harmonic transition-state theory on optB88-vdW//rev-vdW-DF2 run on SiH2I2* → SiH2I* + I* on Si-terminated RhSi(011) (MnP type, b < a < c) with 8.8 Cl nm⁻² preadsorbed, 1.58 nm² cell (remark: the same calculation in rev-vdW-DF2 missed its lab check on clean surfaces' barriers; a lower path may have been missed) finished: log10 of the forward rate constant in s⁻¹ (200 °C) = 3.9, log10 of the forward rate constant in s⁻¹ (300 °C) = 5.5, log10 of the forward rate constant in s⁻¹ (400 °C) = 6.6, log10 of the backward rate constant in s⁻¹ (300 °C, per site at unit coverages) = -1.6
harmonic transition-state theory on rev-vdW-DF2 run on reaction Rh(acac)(cod)* + O* → Rh(cyclo[CH2CH2CHCHCH2CHCHCH])(acac)* + OH* on Rh(111) precovered with 7.6 O per nm², 1.57 nm² cell, acac: acetylacetonate, cod: 1,5-cyclooctadiene (remark: this method missed its lab check on clean surfaces' barriers; the layer rearranges into a higher form than its reference, and a lower one may exist; the layer has a lower arrangement that the search missed; the search may have missed a lower arrangement of the layer; may be too fast, as any rise to the separated fragments isn't counted) finished: log10 of the forward rate constant in s⁻¹ (200 °C, per site at unit coverages) = -5.7, log10 of the forward rate constant in s⁻¹ (300 °C, per site at unit coverages) = -2.6, log10 of the forward rate constant in s⁻¹ (400 °C, per site at unit coverages) = -0.4